First-principles data

DFT (r2SCAN) run on CuMnS2 (R3m) finished: total magnetic moment per atom = 0.00 Bohr magnetons per atom
DFT (r2SCAN) run on Cu2In3La2 (C2/m) finished: La 5d PDOS per atom integrated over occupied states = 2.2, mean energy of the filled lanthanum 5d states measured from the Fermi level = -1.81 eV, La 4f PDOS per atom integrated over occupied states = 0.1, mean energy of the filled lanthanum 4f states measured from the Fermi level = -1.42 eV, Cu 3d PDOS per atom integrated over occupied states = 9.7, mean energy of the filled copper 3d states measured from the Fermi level = -3.19 eV
hybrid DFT (HSE06) run on O16Ti3V5 (Cm) finished: calculated band gap = 2.18 eV
DFT (r2SCAN) run on CoLaZn (C2/m) finished: total magnetic moment per atom = 0.00 Bohr magnetons per atom